DFT results

| Crystal | Symmetry | System | Theory | Remark | Result | expt. |
|---|---|---|---|---|---|---|
| InSrN | P4/nmm | (100) slab, 5.8 Å thick layer | PBEsol | doubtful | average DOS within approximately ±0.2 eV of the Fermi level 0.223 states/eV per atom | - |
| Ba2Mn3As2O2 | I4/mmm | (100) surface, 5.9 Å film | PBEsol | not the ground state | average DOS within approximately ±0.2 eV of the Fermi level 0.572 states/eV per atom; spin polarization P close to the Fermi level -20.42 %; maximum local spin moment 3.718 μ_B | - |
| TiBr2I | Amm2 | neutral O in an interstitial position, 32-atom supercell | HSE06+D3(BJ) | doubtful | calculated widest band gap in the vicinity of the Fermi level 1.189 eV | - |
| Ga2InP3 | C2/m | - | rMS-RPBEl | doubtful: it includes the strain energy of another functional's geometry | ΔHf -0.19 eV/atom | - |
| Ru4YP2 | P42/mnm | Ru-site Fe, 1 of 16 replaced | r²SCAN+rVV10 | - | average DOS within approximately ±0.4 eV of the Fermi level 0.694 states/eV per atom; spin polarization P close to the Fermi level 0.31 %; net spin magnetisation per cell 3.67 μ_B; maximum local spin moment 2.847 μ_B | - |
| ScSbSeTe2 | C2/m | two-dimensional structure, 2L | MS1 | - | E_vac − E_CBM 4.16 eV | - |
| Ba6Au3Sb2As | Immm | - | PBEsol | doubtful | orientationally averaged electronic relative permittivity εr,∞ 21.36; n∞ (orientational average) 4.621 | - |
| PtFeHf2Sb2 | I-42d | (110) slab, 8.8 Å thick layer | r2SCAN | - | E_vac − E_CBM 4.02 eV | - |
| NbTaHfC3 | P3m1 | neutral O in an interstitial position, 48-atom supercell | HSE06 | - | average DOS within approximately ±0.4 eV of the Fermi level 0.291 states/eV per atom | - |
| hcp Ru | P63/mmc | (10-11) surface, 8.2 Å film | r²SCAN+D3(BJ)-ATM | - | work function φ 4.96 eV | Ru (P63/mmc): work function 4.8 eV (polycrystal, preferred literature value) |
| AuNiLa2Mg4 | Amm2 | - | r2SCAN | - | average DOS within approximately ±0.2 eV of the Fermi level 0.516 states/eV per atom | - |
| Ru6Hf2B | Fm-3m | B-site Cl, 1 of 4 replaced | r²SCAN+D3(BJ)-ATM | doubtful | substitution energy E_sub 2.23 eV | - |
| MgCa2AsSb | Cmc21 | - | PBEsol | - | electron effective mass 0.30 m₀ | - |
| Ir5Mo | C2/m | (010) slab, 5.8 Å thick layer | PET-MAD-S 1.6 (machine-learned potential) | - | surface energy σ 3.28 J/m² | - |
| Sn2NiSrGe | I4mm | - | PBEsol | - | average DOS within approximately ±0.4 eV of the Fermi level 0.322 states/eV per atom | - |
| NiIrY2 | P21/m | (100) slab, 10.4 Å thick layer | LDA | - | work function φ 2.44 eV | - |
| Al7Co2Fe2 | C2/m | Fe-site Ni, 1 of 6 replaced | r2SCAN | - | average DOS within approximately ±0.4 eV of the Fermi level 0.387 states/eV per atom; spin polarization P close to the Fermi level -21.21 %; net spin magnetisation per cell 11.06 μ_B; maximum local spin moment 1.956 μ_B | - |
| Hg2Ba | Imma | (110) slab, 4.3 Å thick layer | r2SCAN | - | calculated band gap 0.00 eV | - |
| SbAsO3 | P21/c | two-dimensional structure, 3L | HISS | - | E_vac − E_CBM 1.58 eV | - |
| Cd2SiO4 | Fddd | - | rMS-RPBEl | - | calculated widest band gap in the vicinity of the Fermi level 1.883 eV; calculated gap between the highest occupied and lowest unoccupied levels 1.883 eV | - |
| HfTe | P-6m2 | (11-20) slab, 7.4 Å thick layer | PBEsol | doubtful: the gap is so narrow that the bands may be crossed or inverted | calculated lowest direct bandgap 0.243 eV | - |
| SnAuYCa | F-43m | (110) slab, 5.2 Å thick layer | r2SCAN | - | VBM depth below vacuum 3.49 eV | - |
| AlCu2Hf | P63/mmc | neutral Cu self-interstitial, vs. pure elements, 32 atoms/cell | PET-OMAD-S (machine-learned potential) | - | E_f 0.39 eV | - |
| Sc5Se4S | Immm | neutral Sc monovacancy (site 3 of 3), 30-atom supercell | LDA | - | average DOS within approximately ±0.4 eV of the Fermi level 0.583 states/eV per atom | - |